Calculated properties

Task: estimate the r²SCAN result for YGeF7 [P21/c] (temp. 300 K).
Answer: phonon frequency below which 50% of the heat is carried 53 cm-1 and phonon frequency below which 90% of the heat is carried 138 cm-1

Task: estimate the r2SCAN+U result for Ba2MnTiO6 [R-3m] (temp. 300 K).
Answer: phonon frequency below which 50% of the heat is carried 63 cm-1 and phonon frequency below which 90% of the heat is carried 255 cm-1

Task: estimate the r2SCAN+U result for Sr2CoWO6 [P21/c] (at 300 K).
Answer: phonon frequency below which 50% of the heat is carried 58 cm-1 and phonon frequency below which 90% of the heat is carried 308 cm-1

Task: estimate the r²SCAN result for BaCu(PO4)F [P212121] (at 600 K).
Answer: phonon frequency below which 50% of the heat is carried 44 cm-1 and phonon frequency below which 90% of the heat is carried 160 cm-1

Q: What does r²SCAN give for Ca2TiSn2O8 [C2/m] (temp. 300 K)?
A: The phonon frequency below which 50% of the heat is carried is 61 cm-1 and the phonon frequency below which 90% of the heat is carried is 173 cm-1.

Q: What does r²SCAN give for V3AsTe3 [P63/m] (temp. 600 K)?
A: The phonon frequency below which 50% of the heat is carried is 36 cm-1 and the phonon frequency below which 90% of the heat is carried is 101 cm-1.

Task: estimate the r²SCAN result for CuPdP2O7 [C2/c] (temp. 600 K).
Answer: phonon frequency below which 50% of the heat is carried 55 cm-1 and phonon frequency below which 90% of the heat is carried 214 cm-1

Q: What does r²SCAN give for olivine-type lithium magnesium phosphate (temp. 300 K)?
A: The phonon frequency below which 50% of the heat is carried is 99 cm-1 and the phonon frequency below which 90% of the heat is carried is 194 cm-1.

Task: estimate the r2SCAN+rVV10 result for Cs3TaSe4 [Pnma] (temp. 300 K).
Answer: phonon frequency below which 50% of the heat is carried 20 cm-1 and phonon frequency below which 90% of the heat is carried 64 cm-1

Q: What does r²SCAN give for MgSbAsO6 [P-31c] (temp. 300 K)?
A: The phonon frequency below which 50% of the heat is carried is 93 cm-1 and the phonon frequency below which 90% of the heat is carried is 220 cm-1.

Task: estimate the r²SCAN result for Pt7Cu [Fm-3m] (temp. 600 K).
Answer: phonon frequency below which 50% of the heat is carried 65 cm-1 and phonon frequency below which 90% of the heat is carried 141 cm-1

Task: estimate the r²SCAN result for Sr2NF [R-3m] (at 300 K).
Answer: phonon frequency below which 50% of the heat is carried 83 cm-1 and phonon frequency below which 90% of the heat is carried 315 cm-1

Q: What does r2SCAN+U give for FeVSbO6 [P42nm] (temp. 600 K)?
A: The phonon frequency below which 50% of the heat is carried is 90 cm-1 and the phonon frequency below which 90% of the heat is carried is 268 cm-1.

Task: estimate the r2SCAN+U result for Sr3ZnNiO6 [R-3c] (temp. 300 K).
Answer: phonon frequency below which 50% of the heat is carried 60 cm-1 and phonon frequency below which 90% of the heat is carried 193 cm-1

Task: estimate the r²SCAN result for Gd4Al4O11 [Pm] (at 600 K).
Answer: phonon frequency below which 50% of the heat is carried 62 cm-1 and phonon frequency below which 90% of the heat is carried 409 cm-1

Task: estimate the r2SCAN+rVV10 result for tin(IV) sulfide [R-3m] (temp. 300 K).
Answer: phonon frequency below which 50% of the heat is carried 65 cm-1 and phonon frequency below which 90% of the heat is carried 137 cm-1